## Ag2 Al2 Cu3 (space group C2/m, #12), uniaxial [001] strain of -3%
r2SCAN meta-GGA results
average DOS within approximately ±0.2 eV of the Fermi level: 0.253 states/eV per atom
E<sub>strain</sub>: 0.733 meV atom⁻¹
uniaxial stress (tension positive): -0.569 GPa